DFT results

NaGe$_3$N$_4$ [Aea2] by HSE06 hybrid DFT -> calculated band gap 3.61 eV
In5Sn24Sb5 [F-43m] by HSE06 hybrid DFT -> calculated band gap 0.43 eV